HSE06 at r²SCAN's lattice gives a complex of substitutional N on the O site and substitutional Si on the Hf site in monoclinic HfO2 (charge +3, at a 3-fold site of O, C1 symmetry, local vibrational mode: the only one) (remark: its lab check passed, but had no case like this) a harmonic wavenumber of 1069 cm-1. r²SCAN+rVV10 predicts that the band of the O-H stretch of OH bonded to Hf (the 2nd highest in wavenumber of 3 such; one mode per cell) at the reacting site before the step Hf-O-H* + SiCl4 → Hf-O-SiCl3* + HCl (earlier: HfCl4 binds at O-H and loses Cl as HCl, then H2O replaces the grafted group's Cl with OH, releasing HCl (three times)) on α-cristobalite SiO2(101) surface with 4.9 single silanol groups per nm² (A_cell = 1.6 nm²) (remark: such values missed their lab check in r2SCAN+rVV10) has a harmonic wavenumber of 3852 cm-1, an anharmonic wavenumber (Morse estimate) of 3667 cm-1 and a harmonic wavenumber with D in place of H of 2806 cm-1. HSE06 at r²SCAN's lattice predicts that a complex of substitutional Mg on the Ga site and a H interstitial defect in beta-Ga2O3 (C2/m) (charge 0, at a 6-fold site of Ga, C1 symmetry, local vibrational mode: the 2nd highest of 2, a bend or wag of H across its bond to O) has a harmonic wavenumber of 1143 cm-1. r²SCAN+rVV10 predicts that the band of the Si-H stretch of SiH bonded to Ge and two Si (one mode per cell) at the reacting site after the step SiH3CH3(g) → SiH2CH3* + H* (at the two atoms of one dimer (bare Si and bare Ge)) on clean Si(001)-(2×1) surface (A_cell = 2.4 nm²) (remark: the product may have lower forms) has a harmonic wavenumber of 2159 cm-1, an anharmonic wavenumber (Morse estimate) of 2078 cm-1 and a harmonic wavenumber with D in place of H of 1553 cm-1. PBEsol at r²SCAN's lattice gives a complex of substitutional C on the Si site and substitutional Hf on the Si site in β-Si3N4 (P6_3/m) (charge 0, C1 but nearly Cs symmetry, local vibrational mode: the highest of 2, mainly a stretch of N-C) a harmonic wavenumber of 1328 cm-1. r²SCAN+rVV10 predicts that the band of the O-H stretch of hydrogen-bonded OH2 bonded to Al (the 3rd highest in wavenumber of 6 such; one mode per cell) on AlN(0001) surface with 75% of the surface Al sites terminated by OH and 25% by H2O (A_cell = 1.0 nm²) (remark: the slab has an unscreened polarization field; noisy force constants) has a harmonic wavenumber of 2970 cm-1 and a harmonic wavenumber with D in place of H of 2168 cm-1. rev-vdW-DF2 gives the band of the rock of NH3 bonded to Ga (mixed with the wag of NH2 bonded to Ga; the higher in wavenumber of 2 such; 3 modes per cell) on GaN(0001) surface with 75% of the surface Ga sites terminated by NH2 and 25% by NH3 (A_cell = 1.0 nm²) (remark: the slab has an unscreened polarization field) a harmonic wavenumber (intensity-weighted mean) of 929 cm-1. RPBE at r²SCAN's lattice gives Cl on O's site next to interstitial H in monoclinic ZrO2 (P21/c) (charge +2, at a 3-fold site of O, C1 symmetry, local vibrational mode: the highest of 2, mainly a stretch of O-H) a harmonic wavenumber of 3491 cm-1. PBEsol at r²SCAN's lattice gives a vacancy of O next to interstitial H in alpha-Al2O3 (R-3c) (charge -3, C1 symmetry, local vibrational mode: the highest of 3) a harmonic wavenumber of 1752 cm-1. ωB97X-D3(BJ) predicts that gaseous VI3⁻ (quartet, anion of: vanadium triiodide) has a harmonic wavenumber (mode 1 of 6 in ascending order) of 32 cm-1, a harmonic wavenumber (mode 2 of 6 in ascending order) of 33 cm-1, a harmonic wavenumber (mode 3 of 6 in ascending order) of 71 cm-1, a harmonic wavenumber (mode 4 of 6 in ascending order) of 146 cm-1, a harmonic wavenumber (mode 5 of 6 in ascending order) of 275 cm-1 and a harmonic wavenumber (mode 6 of 6 in ascending order) of 275 cm-1.